Computed values

Al2 As5 Ga4 Sb1 (P1), neutral point defect $\mathrm{V_{As}}$ (site 1 of 5), 24-atom cell
functional: rev-vdW-DF2
calculated energy gap between occupied and unoccupied states: 0.000 eV

Co3 Ni1 Rh2(11$\bar{2}$0) slab (P3m1), 6.4 Å film
functional: DFT-HSE06
N(E) within ~0.2 eV of E$_{F}$: 0.239 states/eV per atom
spin polarization around the Fermi energy: -15.95 %
maximum local spin moment: 2.252 μ_B

Mg1 Ni1 Sc1 (P31m), point defect $\mathrm{Cu_{Ni}}$ (9-fold site), 1 in 9
functional: DFT-HSE06
substitution energy: 0.33 eV

Ag1 Al1 Au2 (P4/mmm)
functional: DFT-HSE06
remark: doubtful
mean carrier speed at the Fermi energy: 12.68 10⁵ m/s